First-principles data

Fe1 Ta2 W1 in P4/mmm, ferromagnetic (001) planes stacked antiferromagnetically
functional: LDA
calculated band gap: 0.0 eV

Al5 Co1 Rh4 in P4/mmm
functional: LDA
net magnetic moment μ: 0.0 μB per atom

Co1 Mo1 Ru1 Si3 in Pmm2
functional: MS2
average DOS within approximately ±0.2 eV of the Fermi level: 0.456 states/eV per atom

As2 Ba3 P1 in P-62m
functional: r2SCAN
length of lattice vector a: 8.649 Å
c-axis lattice parameter: 6.536 Å
mass density: 4.649 g cm⁻³
mean NN distance: 2.861 Å

Cu1 Hf6 Te2 in P-62m
functional: HSE06
average DOS within approximately ±0.2 eV of the Fermi level: 0.322 states/eV per atom

Al2 C2 Mo1 Nb3 in P3m1
functional: PBEsol
B0: 187 GPa

Ni1 Sn1 in C2/m
functional: r2SCAN
average distance from the Sn site to its 6 nearest neighbors: 2.623 Å

zeta-V4C3
functional: MACE-MPA-0 (machine-learned potential)
E_f: -0.5 eV atom⁻¹

F1 S1 Sc1 in P4/nmm
functional: B3PW91
calculated minimum vertical band gap: 2.075 eV

Co1 Ga2 Mg1 Sr1 in P4/mmm, treated as non-magnetic
functional: r2SCAN
remark: doubtful: the average over energy may be far from the value at the Fermi level itself, and can even change the other way
average DOS within approximately ±0.4 eV of the Fermi level: 0.563 states/eV per atom

Co1 Pd5 in R32, (0001)-plane biaxial strain: -3%, cell clamped out of plane
functional: TASK
net magnetic moment μ: 0.7 μB per atom

Ir8 Ni1 in I4/mmm
functional: LDA
average DOS within approximately ±0.2 eV of the Fermi level: 1.038 states/eV per atom

F6 K2 N1 Na1 in Fm-3m
functional: HSE06
volume per atom: 13 Å³ per atom

Br3 Se1 in Cm
functional: PBEsol+D3
calculated minimum vertical band gap: 1.481 eV

Al1 As2 In2 Sb1 in P-3m1
functional: PBEsol
E_f: -0.1 eV atom⁻¹

S8 Sn3 Ti1 in R-3m, biaxial ε∥ = +1%, (11-20) plane
functional: r2SCAN
length of lattice vector a: 7.417 Å
c-axis lattice parameter: 17.66 Å
mass density: 3.941 g cm⁻³
mean NN distance: 2.516 Å
shortest center-to-vertex distance in the Ti coordination polyhedron: 2.475 Å
maximum distance from Ti to its first-shell neighbors: 2.480 Å

Mn1 S4 Si1 Tl2 in I-42m, in the Tl2MnSiSe4 lattice
functional: HSE06
calculated band gap: 1.5 eV

Cs1 F6 Tc1 in R-3m
functional: PET-MAD-S 1.6 (machine-learned potential)
remark: without LO-TO splitting
highest-frequency Γ mode without LO–TO splitting: 645 cm^-1

MgIn2 in I4/mmm, +1.5% uniaxial strain along [110]
functional: vdW-DF-cx
volume per atom: 24 Å³ per atom

Co5 Pd1 Pt2 in R3m
functional: r2SCAN
mass density: 12.84 g cm⁻³
mean NN distance: 2.531 Å
length of lattice vector a: 2.636 Å
c-axis lattice parameter: 51.02 Å
average distance from the Pt site to its 12 nearest neighbors: 2.733 Å

Ba2RuHgN in P4/mmm
functional: SevenNet-0 (machine-learned potential)
B0: 47 GPa

MgCu2SiSe4 in I-42m
functional: LDA
electron band mass: 0.11 m_0

GdCu2P2 in I4/mmm
functional: SevenNet-l3i5 (machine-learned potential)
G_VRH: 22.57 GPa
E_Hill: 63.31 GPa
C11: 199.1 GPa
C12: 71.38 GPa
C13: 92.41 GPa
C33: 107.8 GPa

Hf1 S6 V1 Zr1 in R3
functional: MACE-MPA-0 (machine-learned potential)
remark: doubtful: it includes the strain energy of another functional's geometry
E_f: -1.2 eV atom⁻¹